indium antimonide (P4_2/mnm, tetragonal), (110) surface, 8.4 Å thick film
functional: PBEsol
surface energy: 0.84 J m-2

Ca5Pd2 (C2/c, monoclinic), (001) surface, 7.6 Å thick film
functional: r²SCAN+D3(BJ)-ATM
surface energy: 0.83 J m-2

IrPtRh2 (R-3m, rhombohedral), (11-20) surface, 6.8 Å thick film
functional: r²SCAN
surface energy: 2.58 J m-2

Ni2RuY3 (P4/mmm, tetragonal), (110) surface, 9.4 Å thick film
functional: PBEsol
surface energy: 1.39 J m-2

SnHgS2 (P-1), (110) surface, 9.2 Å film
functional: LDA
remark: doubtful: it includes the strain energy of another functional's geometry
surface energy: 0.35 J m-2

BiCuSr (R3m, rhombohedral), (11-20) surface, 6.9 Å thick film
functional: r²SCAN+SOC
remark: doubtful: it includes the strain energy of another functional's geometry
surface energy: 0.71 J m-2

Ta5W (Cmmm, orthorhombic), (010) surface, 13.9 Å thick film
functional: BEEF-vdW
remark: doubtful: it includes the strain energy of another functional's geometry
surface energy: 2.61 J m-2

Ge3Ti4V (I4/mcm, tetragonal), (101) surface, 11.1 Å thick film
functional: SevenNet-0 (machine-learned potential)
surface energy: 1.70 J m-2

Ta3In (P4/mmm), (110) surface, 12.1 Å film
functional: BLYP
remark: doubtful: it includes the strain energy of another functional's geometry
surface energy: 1.38 J m-2

Ag4Zn (C2/m, monoclinic), (110) surface, 10.2 Å thick film
functional: r²SCAN+SOC
remark: doubtful: it includes the strain energy of another functional's geometry
surface energy: 1.14 J m-2

GeS4Sc5 (I4/m, tetragonal), (001) surface, 10.4 Å thick film
functional: PBEsol
surface energy: 0.69 J m-2

ScCuSe2 (P3m1), (11-20) surface, 11.7 Å film
functional: MACE-MPA-0 (machine-learned potential)
surface energy: 0.50 J m-2

HgMg2Te4Zn (P3m1, trigonal), (11-20) surface, 6.7 Å thick film
functional: AM05
remark: doubtful: it includes the strain energy of another functional's geometry
surface energy: 0.27 J m-2

LaInO3 (P21/m), (010) surface, 8.2 Å film
functional: PET-OMat-S (machine-learned potential)
surface energy: 0.76 J m-2

iridium monosilicide (P2_1/c, monoclinic), (010) surface, 20.5 Å thick film
functional: r²SCAN
surface energy: 2.21 J m-2

La2MgY (C2/m, monoclinic), (100) surface, 5.2 Å thick film
functional: HSE06
remark: doubtful: it includes the strain energy of another functional's geometry
surface energy: 0.78 J m-2

La5RuSn2 (Pbam), (010) surface, 6.2 Å film
functional: PET-OMat-S (machine-learned potential)
surface energy: 0.73 J m-2

MgInBr3 (Pnma), (001) surface, 7.6 Å film
functional: r²SCAN
surface energy: 0.08 J m-2

Ga2InRhSc4 (R-3m, rhombohedral), (11-20) surface, 7.1 Å thick film
functional: MACE-MPA-0 (machine-learned potential)
surface energy: 1.02 J m-2

La5NiTe2 (Pbam, orthorhombic), (100) surface, 4.0 Å thick film
functional: HISS
remark: doubtful: it includes the strain energy of another functional's geometry
surface energy: 0.64 J m-2

AgInLaSr (F-43m, cubic), (110) surface, 11.0 Å thick film
functional: PBEsol
surface energy: 0.67 J m-2

SScSe (P-1, triclinic), (100) surface, 7.4 Å thick film
functional: r²SCAN
surface energy: 0.69 J m-2

trigonal tellurium (P3_121, trigonal), (0001) surface, 11.9 Å thick film
functional: SevenNet-l3i5 (machine-learned potential)
surface energy: 0.22 J m-2

InAlO3 (R3c), (11-20) surface, 5.1 Å film
functional: HSE06
surface energy: 1.27 J m-2

FHK2 (R-3m, rhombohedral), (10-10) surface, 6.7 Å thick film
functional: mBEEF
remark: doubtful: it includes the strain energy of another functional's geometry
surface energy: 0.49 J m-2

Fe3MnNi3Pt (P4mm, tetragonal), (110) surface, 7.3 Å thick film
functional: r²SCAN
surface energy: 2.20 J m-2

BaMgAuAg (R3m), (11-20) surface, 4.7 Å film
functional: r²SCAN+SOC
remark: doubtful: it includes the strain energy of another functional's geometry
surface energy: 0.67 J m-2

CN3Nb3W (P3m1, trigonal), (11-20) surface, 4.4 Å thick film
functional: r²SCAN
surface energy: 3.32 J m-2

Co2MoPt (I-4m2, tetragonal), (100) surface, 7.3 Å thick film
functional: MACE-MPA-0 (machine-learned potential)
surface energy: 2.50 J m-2

Ba6IrPt (R-3), (11-20) surface, 11.4 Å film
functional: optB88-vdW
remark: doubtful: it includes the strain energy of another functional's geometry
surface energy: 0.54 J m-2

Sc5As4S (I4/m), (100) surface, 8.5 Å film
functional: HSE06
remark: doubtful: it includes the strain energy of another functional's geometry
surface energy: 1.00 J m-2

AgAuPtZn (P4mm, tetragonal), (110) surface, 6.1 Å thick film
functional: r²SCAN+SOC
remark: doubtful: it includes the strain energy of another functional's geometry
surface energy: 1.35 J m-2